Simulation summary

Q: What does r2SCAN+rVV10 give for rhombohedral Pb2TeSe (R-3m, no. 166)?
A: The volume is 31.5 Å³ per atom.

Task: estimate the r²SCAN result for the (021) orthorhombic ZnInGeAs3 surface (C222_1, no. 20).
Answer: surface energy 0.72 J/m²

Q: What does r²SCAN give for the (100) cubic Nd7Se8 surface (Fm-3m, no. 225) (remark: on the NdSe side of (100), next to Nd)?
A: The barrier to splitting adsorbed H2 in r2SCAN is 1.13 eV, the barrier to splitting gaseous H2 in r2SCAN is 1.008 eV, the energy of H2's fragments side by side in r2SCAN is 0.44 eV and the transition-state energy for splitting H2 in r2SCAN is 1.01 eV.

Q: What does r²SCAN give for X2-lutetium orthosilicate?
A: The net magnetic moment is 0.00 μB per atom.

Task: estimate the r²SCAN result for the (100) tetragonal KAg7Ta4Nb4O24 surface (I4mm, no. 107).
Answer: surface energy 1.38 J/m²

Task: estimate the r2SCANh result for monoclinic ScGa7Al24N32 (Cm, no. 8).
Answer: net magnetic moment 0.00 μB per atom

Q: What does LDA give for α-Ta3Ge?
A: The volume is 16.6 Å³ per atom.

Q: What does r²SCAN give for the (312) surface of Ta7Nb8C16Bi (P-1)?
A: The work function is 3.53 eV.

Q: What does r²SCAN give for the (10-11) rhombohedral V12Ni surface (R-3m, no. 166) (remark: on (10−11), next to V)?
A: The energy of H2's fragments side by side in r2SCAN is -1.52 eV.

Q: What does r²SCAN give for the (011) orthorhombic Ca3Ni3Ga8 surface (Immm, no. 71) (spin polarisation off)?
A: The surface energy is 1.11 J/m².

Task: estimate the r²SCAN result for monoclinic Y5S7 (C2/m, no. 12).
Answer: elongation of the equilibrium shape 1.02, flatness of the equilibrium shape 1.076, share of the equilibrium shape on its main form of face 55 %, mean surface energy of the equilibrium shape 0.69 J/m², formation energy of a 5 nm particle -2.259 eV per atom and sphericity of the equilibrium shape 0.86

Q: What does r2SCAN+rVV10 give for YGa2 (P6/mmm)?
A: The density is 6.14 g/cm³, the energy above competing phases is -63 meV/atom, the cohesive energy is 4.26 eV/atom and the states at Fermi level is 0.36 per eV per atom.